Task: estimate the r²SCAN result for tetragonal SrRh4Si3 [P4/mmm, tetragonal].
Answer: resistivity ρ at 300 K 16.2 μΩ·cm

Task: estimate the r²SCAN result for monoclinic Hf6C5 [C2/m, monoclinic].
Answer: resistivity ρ at 300 K 17.2 μΩ·cm

Q: What does r²SCAN give for hexagonal YAgSn [P6_3mc, hexagonal]?
A: The resistivity ρ at 300 K is 32.2 μΩ·cm.

Task: estimate the r²SCAN result for orthorhombic BiSc3Te2 [Immm, orthorhombic].
Answer: resistivity ρ at 300 K 41.4 μΩ·cm

Q: What does r²SCAN give for tetragonal BaMg2Ge2 [I4/mmm, tetragonal]?
A: The resistivity ρ at 300 K is 64.6 μΩ·cm.

Task: estimate the r²SCAN result for tetragonal La4Zn2O [I4/mmm, tetragonal].
Answer: resistivity ρ at 300 K 52.7 μΩ·cm

Q: What does r²SCAN give for Rb2Au3Pb [Pmma]?
A: The resistivity ρ at 300 K is 100.7 μΩ·cm.

Q: What does r²SCAN give for Hf2ZrO [Cc]?
A: The resistivity ρ at 300 K is 54.2 μΩ·cm.

Q: What does PBEsol give for Ti2Ge3Si [Pmma]?
A: The resistivity ρ at 300 K is 21.4 μΩ·cm.

Q: What does r²SCAN give for orthorhombic Zr4SiC2 [Cmcm, orthorhombic]?
A: The resistivity ρ at 300 K is 46.6 μΩ·cm.

Q: What does r²SCAN give for tetragonal LaSc4Pd5 [P4/mmm, tetragonal]?
A: The resistivity ρ at 300 K is 18.0 μΩ·cm.

Task: estimate the PBEsol result for CaCo2Si2 [I4/mmm].
Answer: resistivity ρ at 300 K 11.7 μΩ·cm

Q: What does PBEsol give for CrB-type NbB [Cmcm]?
A: The resistivity ρ at 300 K is 8.9 μΩ·cm.
When it is measured, the resistivity is 64.5 μΩ cm (rhombic).

Task: estimate the r²SCAN result for hexagonal PdBi [P6_3/mmc, hexagonal].
Answer: resistivity ρ at 300 K 11.3 μΩ·cm

Q: What does r²SCAN give for beta-LiAg [Pm-3m, cubic]?
A: The resistivity ρ at 300 K is 7.6 μΩ·cm.

Task: estimate the r²SCAN result for orthorhombic La3Ag2Zn2Si4 [Immm, orthorhombic].
Answer: resistivity ρ at 300 K 56.5 μΩ·cm

Task: estimate the r²SCAN result for rhombohedral Li3Ga2 [R-3m, rhombohedral].
Answer: resistivity ρ at 300 K 12.4 μΩ·cm

Task: estimate the r²SCAN result for hexagonal Ti2AlB2 [P-6m2, hexagonal].
Answer: resistivity ρ at 300 K 13.9 μΩ·cm

Q: What does r²SCAN give for orthorhombic ZrTi2O [Cmmm, orthorhombic]?
A: The resistivity ρ at 300 K is 28.0 μΩ·cm.

Task: estimate the PBEsol result for La5Ni2Al3 [Cmcm].
Answer: resistivity ρ at 300 K 191.0 μΩ·cm

Q: What does r²SCAN give for orthorhombic ScPtSi2 [Pnma, orthorhombic]?
A: The resistivity ρ at 300 K is 45.5 μΩ·cm.

Task: estimate the PBEsol result for tetragonal Ti3ZnO [P4/mbm, tetragonal].
Answer: resistivity ρ at 300 K 106.4 μΩ·cm

Task: estimate the r²SCAN result for Ho2IrCu [P21/m].
Answer: resistivity ρ at 300 K 36.7 μΩ·cm

Task: estimate the PBEsol result for Sr2PtIn3 [Cm].
Answer: resistivity ρ at 300 K 33.6 μΩ·cm

Task: estimate the r²SCAN result for orthorhombic ZrTaSi [Pnma, orthorhombic].
Answer: resistivity ρ at 300 K 31.8 μΩ·cm

Q: What does r²SCAN give for orthorhombic La2CuGa [Amm2, orthorhombic]?
A: The resistivity ρ at 300 K is 82.4 μΩ·cm.

Q: What does r²SCAN give for monoclinic Ta6W5Ir [C2/m, monoclinic]?
A: The resistivity ρ at 300 K is 8.6 μΩ·cm.

Q: What does r²SCAN give for monoclinic LaNi2In2 [C2/m, monoclinic]?
A: The resistivity ρ at 300 K is 25.7 μΩ·cm.

Task: estimate the r²SCAN result for monoclinic ScHf2N3 [C2/m, monoclinic].
Answer: resistivity ρ at 300 K 14.0 μΩ·cm

Task: estimate the r²SCAN result for Ti3Ru4Si [P4/mmm].
Answer: resistivity ρ at 300 K 13.7 μΩ·cm

Q: What does r²SCAN give for tetragonal Zr4BN [I-4m2, tetragonal]?
A: The resistivity ρ at 300 K is 57.0 μΩ·cm.

Q: What does r²SCAN give for ZrTa2N [P4/nmm]?
A: The resistivity ρ at 300 K is 33.3 μΩ·cm.